Crystal  System  Functional  Remark  Stable charge with the Fermi level at the VBM of amorphous InGaZnO4 [e]  Stable charge with the Fermi level at the CBM of amorphous InGaZnO4 [e]
interstitial O near the a-SiO2/a-InGaZnO4 interface (model 2)  6.3 Å into the amorphous InGaZnO4 from interface 2, bonded to 1 Ga + 1 In + 1 Zn at charge +2, bonded to 1 Ga + 1 In + 1 Zn at charge -2  HSE06  one site in one model; shallow levels aren't counted; the defect moves or rebonds away from this site; its depth differs with its charge  2  -2